Calculated properties

compound, system, method, remark, O K-edge absorption cross section at the 1st of 3 peaks [Mb], X-ray absorption cross-section σ at the 2nd of 3 O K-edge peaks [Mb], "σ_peak (O K-edge XAS, peak 3 of 3) [Mb]"
InGaZnO₄ in a low-density amorphous state at 4.75 g/cm³, "O atom (neighbours Ga at 1.88 Å (which has 4 O), Ga at 1.95 Å (4 O), Ga at 2.02 Å (4 O); 1.68 Å from the defect) at an O vacancy (charge +2; the missing O was bonded to 1 In and 2 Ga; nearest metals Ga at 1.9 Å, Ga at 2.0 Å, In at 2.4 Å, Ga at 3.3 Å and Ga at 3.5 Å), broadened by 1 eV, energy scale aligned to the experimental peak of ZnO", r2SCAN with half a core hole, not checked against measurements; a learned potential made the glass, 1.49, 0.79, 0.68